Within r2SCAN, MgCuZn₄ in Pmma is found to have a Bader volume averaged over Mg sites of 6.1 Å3, a Bader volume averaged over Cu sites of 14.7 Å3 and a Bader volume averaged over Zn sites of 16.7 Å3.
Ca₆Bi₂ON in Fm3̄m was studied in r2SCAN, where its Bader volume averaged over Ca sites equals 14.6 Å3, its Bader volume averaged over Bi sites equals 52.9 Å3, its Bader volume averaged over O sites equals 17.2 Å3 and its Bader volume averaged over N sites equals 19.4 Å3.
Within r2SCAN, PtBiSb in P2₁3 is found to have a Bader volume averaged over Pt sites of 23.6 Å3, a Bader volume averaged over Bi sites of 25.5 Å3 and a Bader volume averaged over Sb sites of 24.0 Å3.
Within r2SCAN+rVV10, K₂AgLaBr₆ in P2₁/c is found to have a Bader volume averaged over K sites of 21.8 Å3, a Bader volume averaged over Ag sites of 20.2 Å3, a Bader volume averaged over La sites of 21.5 Å3 and a Bader volume averaged over Br sites of 40.3 Å3.